crystal; symmetry; theory; result
Bi4Hf3CsAs; P6/mmm; DFT-r2SCAN; net spin moment 0.00 μ_B/atom
sillenite Bi12PbO20; -; DD-RSH-CAM with spin-orbit coupling; calculated bandgap energy 3.84 eV
MnGeB2O6; P312; r²SCAN+U; ΔH_f -2.25 eV/atom
Cs2Te2S (110) surface; Cc; r²SCAN+rVV10; surface formation energy 0.25 J/m^2